DFT results

Q: What does r²SCAN+SOC give for CuInSeS [#5] (P1 configuration, 50% heteroatomic pairs) (remark: doubtful: it includes the strain energy of another functional's geometry)?
A: The ΔE vs. Cc order is 67.76 meV/atom.

Q: What does optB86b-vdW give for AlGaSSe2 [Cm] (Cm order with 71% unlike pairs) (remark: doubtful: it includes the strain energy of another functional's geometry)?
A: The ΔE vs. Cc order is 0.003 meV/atom.

Task: estimate the DFT-r2SCAN result for MgCd2Te3 (magnesium cadmium telluride) [#8] (chemically ordered, Imm2).
Answer: ΔE vs. Cc order -0.017 meV/atom